First-principles data

DFT (r2SCAN) run on amorphous In-Ga-Zn oxide (In:Ga:Zn = 4:2:3), O atom (bonded to 3 In; 3.04 Å from the defect) at interstitial H (charge -1; as a hydroxyl; nearest metals In at 2.6 Å, In at 2.7 Å, In at 3.0 Å, Zn at 3.0 Å and In at 3.2 Å) (remark: not checked against measurements; a learned potential made the glass; metals trap two of the electrons, and in HSE06 such forms are almost never as stable as charge +1; without the cell's charged background, about 0.2 eV higher per unit of positive charge; with the core hole its sign may differ) finished: initial-state O 1s core-level binding energy shift relative to the O average in the defect-free film = -0.26 eV, initial-state ΔBE(O 1s) vs. the same atom without the defect = 0.08 eV
DFT (r2SCAN) run on amorphous In-Ga-O with In:Ga = 1:1, O atom (bonded to 1 In and 2 Ga; 2.84 Å from the defect) at interstitial H (charge -1; as H on metal; nearest metals In at 1.8 Å, Ga at 2.3 Å, Ga at 2.9 Å, In at 3.0 Å and Ga at 3.2 Å) (remark: not checked against measurements; a learned potential made the glass; usually not the lowest form at this charge; without the cell's charged background, about 0.2 eV higher per unit of positive charge; with the core hole its sign may differ) finished: initial-state O 1s core-level binding energy shift relative to the O average in the defect-free film = -0.10 eV, initial-state ΔBE(O 1s) vs. the same atom without the defect = -0.35 eV
DFT (r2SCAN) run on non-crystalline InGaZnO4 formed by cooling at 3 kelvin per picosecond, O atom (neighbours Zn at 1.99 Å (which has 4 O), In at 2.04 Å (4 O), In at 2.10 Å (5 O); 2.31 Å from the defect) at an O vacancy (charge +2; the missing O was bonded to 2 In, 1 Ga and 1 Zn; nearest metals In at 2.3 Å, Zn at 2.4 Å, In at 2.4 Å, Ga at 2.7 Å and Zn at 3.2 Å) (remark: not checked against measurements; a learned potential made the glass; without the cell's charged background, about 0.2 eV higher per unit of positive charge; with the core hole its sign may differ) finished: initial-state O 1s core-level binding energy shift relative to the O average in the defect-free film = 0.55 eV, initial-state ΔBE(O 1s) vs. the same atom without the defect = 0.79 eV
DFT (r2SCAN) run on amorphous In-Ga-Zn oxide (In:Ga:Zn = 2:1:1), O atom (bonded to 2 In, 1 Ga and 1 Zn; 2.87 Å from the defect) at an O vacancy (charge +2; the missing O was bonded to 2 In and 2 Zn; nearest metals Zn at 2.2 Å, Zn at 2.4 Å, In at 2.5 Å, In at 2.7 Å and Ga at 2.9 Å) (remark: not checked against measurements; a learned potential made the glass; includes a lasting rearrangement of the glass; without the cell's charged background, about 0.2 eV higher per unit of positive charge; with the core hole its sign may differ) finished: initial-state O 1s core-level binding energy shift relative to the O average in the defect-free film = 0.25 eV, initial-state ΔBE(O 1s) vs. the same atom without the defect = 0.28 eV
DFT (r2SCAN) run on a-In–Ga–Zn–O with cation ratio In:Ga:Zn = 1:1:4, O atom (bonded to 2 In and 2 Zn; 3.17 Å from the defect) at interstitial H (charge -1; as a hydroxyl; nearest metals Ga at 2.5 Å, In at 2.5 Å, In at 2.6 Å, In at 2.7 Å and Zn at 2.8 Å) (remark: not checked against measurements; a learned potential made the glass; it may ionize in a larger cell; metals trap two of the electrons, and in HSE06 such forms are almost never as stable as charge +1; includes a lasting rearrangement of the glass; without the cell's charged background, about 0.2 eV higher per unit of positive charge; with the core hole its sign may differ) finished: initial-state O 1s core-level binding energy shift relative to the O average in the defect-free film = -0.05 eV, initial-state ΔBE(O 1s) vs. the same atom without the defect = -0.14 eV
DFT (r2SCAN) run on amorphous In2O3, O atom (bonded to 4 In; 2.83 Å from the defect) at an O vacancy holding two H (charge +2; as one H on metal and a hydroxyl; the missing O was bonded to 4 In; nearest metals In at 1.9 Å, In at 2.2 Å, In at 2.3 Å, In at 2.5 Å and In at 3.7 Å) (remark: not checked against measurements; a learned potential made the glass; without the cell's charged background, about 0.2 eV higher per unit of positive charge; with the core hole its sign may differ) finished: initial-state O 1s core-level binding energy shift relative to the O average in the defect-free film = 0.14 eV, initial-state ΔBE(O 1s) vs. the same atom without the defect = 0.20 eV
DFT (r2SCAN) run on amorphous In-Zn-O with In:Zn = 1:3, O atom (bonded to 1 In and 3 Zn; 4.00 Å from the defect) at interstitial H (charge -1; as a hydroxyl; nearest metals Zn at 2.3 Å, Zn at 2.4 Å, In at 2.7 Å, Zn at 2.7 Å and Zn at 2.8 Å) (remark: not checked against measurements; a learned potential made the glass; it may ionize in a larger cell; metals trap two of the electrons, and in HSE06 such forms are almost never as stable as charge +1; without the cell's charged background, about 0.2 eV higher per unit of positive charge; with the core hole its sign may differ) finished: initial-state O 1s core-level binding energy shift relative to the O average in the defect-free film = -0.04 eV, initial-state ΔBE(O 1s) vs. the same atom without the defect = -0.06 eV
DFT (r2SCAN) run on amorphous Ga-Zn oxide (Ga:Zn = 2:1), O atom (bonded to 1 Ga and 2 Zn; 3.65 Å from the defect) at an O vacancy holding one H (charge -1; as H on metal; the missing O was bonded to 2 Ga and 1 Zn; nearest metals Ga at 1.3 Å, Ga at 2.0 Å, Zn at 2.1 Å, Ga at 3.1 Å and Ga at 3.3 Å) (remark: not checked against measurements; a learned potential made the glass; metals trap two of the electrons, and in HSE06 such forms are almost never as stable as charge +1; without the cell's charged background, about 0.2 eV higher per unit of positive charge; with the core hole its sign may differ) finished: initial-state O 1s core-level binding energy shift relative to the O average in the defect-free film = -0.23 eV, initial-state ΔBE(O 1s) vs. the same atom without the defect = 0.21 eV
DFT (r2SCAN) run on amorphous In-Zn oxide (In:Zn = 5:1), O atom (bonded to 1 In and 3 Zn; 2.91 Å from the defect) at interstitial H (charge +1; as a hydroxyl; nearest metals Zn at 2.2 Å, In at 2.5 Å, In at 2.5 Å, Zn at 2.7 Å and In at 2.8 Å) (remark: not checked against measurements; a learned potential made the glass; without the cell's charged background, about 0.2 eV higher per unit of positive charge; with the core hole its sign may differ) finished: initial-state O 1s core-level binding energy shift relative to the O average in the defect-free film = -0.04 eV, initial-state ΔBE(O 1s) vs. the same atom without the defect = 0.24 eV
DFT (r2SCAN) run on amorphous In-Ga-Zn oxide (In:Ga:Zn = 3:1:2), O atom (bonded to 1 Ga and 3 Zn; 3.12 Å from the defect) at an O vacancy (charge 0; the missing O was bonded to 2 In, 1 Ga and 1 Zn; nearest metals Ga at 1.5 Å, In at 1.9 Å, Zn at 2.0 Å, In at 2.6 Å and Ga at 3.0 Å) (remark: not checked against measurements; a learned potential made the glass; with the core hole its sign may differ) finished: initial-state O 1s core-level binding energy shift relative to the O average in the defect-free film = 0.68 eV, initial-state ΔBE(O 1s) vs. the same atom without the defect = 0.01 eV
DFT (r2SCAN) run on amorphous Ga-Zn-O with Ga:Zn = 5:1, O atom (bonded to 2 Ga and 1 Zn; 3.28 Å from the defect) at an O vacancy holding one H (charge -1; as H on metal; the missing O was bonded to 2 Ga and 1 Zn; nearest metals Ga at 1.2 Å, Ga at 1.8 Å, Zn at 2.5 Å, Ga at 3.3 Å and Ga at 3.3 Å) (remark: not checked against measurements; a learned potential made the glass; metals trap two of the electrons, and in HSE06 such forms are almost never as stable as charge +1; without the cell's charged background, about 0.2 eV higher per unit of positive charge; with the core hole its sign may differ) finished: initial-state O 1s core-level binding energy shift relative to the O average in the defect-free film = 0.17 eV, initial-state ΔBE(O 1s) vs. the same atom without the defect = -0.03 eV
DFT (r2SCAN) run on amorphous In-Ga-Zn oxide (In:Ga:Zn = 2:1:2), O atom (bonded to 2 In and 1 Zn; 3.93 Å from the defect) at interstitial H (charge -1; as H on metal; nearest metals Zn at 1.5 Å, Zn at 1.9 Å, Zn at 2.3 Å, In at 2.7 Å and Zn at 3.3 Å) (remark: not checked against measurements; a learned potential made the glass; usually not the lowest form at this charge; includes a lasting rearrangement of the glass; without the cell's charged background, about 0.2 eV higher per unit of positive charge; with the core hole its sign may differ) finished: initial-state O 1s core-level binding energy shift relative to the O average in the defect-free film = -0.59 eV, initial-state ΔBE(O 1s) vs. the same atom without the defect = -0.05 eV
DFT (r2SCAN) run on a-In–Ga–Zn–O with cation ratio In:Ga:Zn = 3:1:1, O atom (bonded to 1 In and 2 Ga; 3.69 Å from the defect) at interstitial H (charge +1; as a hydroxyl; nearest metals Zn at 2.4 Å, In at 2.6 Å, Ga at 2.7 Å, In at 3.1 Å and In at 3.1 Å) (remark: not checked against measurements; a learned potential made the glass; without the cell's charged background, about 0.2 eV higher per unit of positive charge; with the core hole its sign may differ) finished: initial-state O 1s core-level binding energy shift relative to the O average in the defect-free film = 0.06 eV, initial-state ΔBE(O 1s) vs. the same atom without the defect = 0.29 eV
DFT (r2SCAN) run on amorphous In-Zn oxide (In:Zn = 1:1), O atom (bonded to 3 In and 1 Zn; to 2 In and 1 Zn without the defect; 3.20 Å from the defect) at interstitial H (charge +1; as a hydroxyl; nearest metals In at 2.5 Å, In at 2.7 Å, In at 2.7 Å, Zn at 2.8 Å and Zn at 2.9 Å) (remark: not checked against measurements; a learned potential made the glass; includes a lasting rearrangement of the glass; without the cell's charged background, about 0.2 eV higher per unit of positive charge; with the core hole its sign may differ) finished: initial-state O 1s core-level binding energy shift relative to the O average in the defect-free film = 0.23 eV, initial-state ΔBE(O 1s) vs. the same atom without the defect = 0.08 eV
DFT (r2SCAN) run on amorphous-phase Ga2O3, O atom (bonded to 3 Ga; 2.76 Å from the defect) at interstitial H (charge -1; as a hydroxyl; nearest metals Ga at 2.4 Å, Ga at 2.6 Å, Ga at 2.7 Å, Ga at 2.8 Å and Ga at 2.9 Å) (remark: not checked against measurements; a learned potential made the glass; metals trap two of the electrons, and in HSE06 such forms are almost never as stable as charge +1; includes a lasting rearrangement of the glass; without the cell's charged background, about 0.2 eV higher per unit of positive charge; with the core hole its sign may differ) finished: initial-state O 1s core-level binding energy shift relative to the O average in the defect-free film = -0.38 eV, initial-state ΔBE(O 1s) vs. the same atom without the defect = -0.25 eV
DFT (r2SCAN) run on amorphous In-Ga-Zn oxide (In:Ga:Zn = 1:3:2), O atom (bonded to 2 Ga and 1 Zn; 2.81 Å from the defect) at an O vacancy holding one H (charge +1; as H on metal; the missing O was bonded to 2 Ga and 1 Zn; nearest metals Ga at 2.0 Å, Ga at 2.0 Å, Zn at 2.9 Å, Ga at 3.2 Å and Ga at 3.3 Å) (remark: not checked against measurements; a learned potential made the glass; without the cell's charged background, about 0.2 eV higher per unit of positive charge; with the core hole its sign may differ) finished: initial-state O 1s core-level binding energy shift relative to the O average in the defect-free film = 0.73 eV, initial-state ΔBE(O 1s) vs. the same atom without the defect = 0.28 eV